First-principles data

Compound & Symmetry & Functional & Density of states at the Fermi level [per eV per atom] \\
\hline
Ba5AsI5 & C2/m & r2SCAN+rVV10 & 0.44 \\